Calculated properties

Calculations on the reaction Si-O + NH3 → Si-NH2 + H-O of one molecule with one Si-O bond in porous methylated silica glass (SiCOH) containing two CH3 groups per three Si (modeled by Si₂₇C₁₈O₄₅H₅₄) (at one 1.64 Å bond picked for a low transition state, with the attacked Si bonded to 3 O and 1 C, and the leaving O to 2 Si at an angle of 128° to the bond, with the molecule beside it, before it reacts) with r2SCAN+rVV10 (remark: the glass is a bond-switching model) yield a distance between the attacked Si and the leaving O of 1.66 Å, a distance from the molecule-derived N to the attacked Si site of 3.84 Å, a d(N_molecule–H_transferred) of 1.02 Å and an O(leaving)–H(transferred) distance of 3.48 Å.
With r2SCAN+rVV10, we obtain for the reaction Si-O + HF → Si-F + H-O of one molecule with one Si-O bond in densified amorphous SiO2 (at one 1.63 Å bond picked as typical, with the attacked Si bonded to 4 O, and the leaving O to 2 Si at an angle of 131° to the bond, in the product) (remark: the glass is a bond-switching model) a distance between the attacked Si and the leaving O of 3.19 Å, a distance from the molecule-derived F to the attacked Si site of 1.59 Å, a d(F_molecule–H_transferred) of 1.83 Å and an O(leaving)–H(transferred) distance of 0.96 Å.